Simulation summary

Within DFT-HSE06, orthorhombic Ba<sub>2</sub>Sc<sub>2</sub>O<sub>5</sub> (Ima2, #46) is found to have a calculated minimum direct band gap of 4.21 eV and a calculated E<sub>gap</sub> with SO coupling of 4.20 eV.
Within DFT-HSE06, triclinic tricalcium aluminate (P1, #1) is found to have a calculated minimum direct band gap of 5.75 eV.
Within derived from a search for surface states (r²SCAN), Ba3Y2O6 (I4/mmm) (remark: may differ on a face or cut of like energy) is found to have a surface band gap as a percentage of the bulk gap at the semi-local level of 100 %.
cubic IrPt<sub>8</sub>Ga<sub>7</sub>Sn<sub>8</sub> (F-43m, #216) was studied in DFT-r2SCAN, where its density equals 11.10 g/cm³, its energy relative to competing phases equals 90 meV atom⁻¹, its cohesion energy equals 4.58 eV/atom and its DOS at the Fermi level equals 0.42 per eV per atom.
triclinic CaSi<sub>2</sub>O<sub>5</sub> (face: (2 1 1)) was studied in r²SCAN+rVV10, where its relative area of the {211} form in the equilibrium morphology equals 31 %.
Y2Ni2Ag (Cmmm) was studied in DFT-r2SCAN, where its density equals 6.86 g/cm³, its energy relative to competing phases equals -9 meV atom⁻¹, its cohesion energy equals 4.44 eV/atom and its DOS at the Fermi level equals 0.77 per eV per atom.
The (311) surface of ZrCuGa2 (P4/mmm) was studied in DFT-r2SCAN, where its vacuum work function equals 3.79 eV.
hexagonal gallium(II) telluride (P6<sub>3</sub>/mmc, #194) was studied in r²SCAN+rVV10, where its magnetic moment equals 0.00 Bohr magnetons per atom.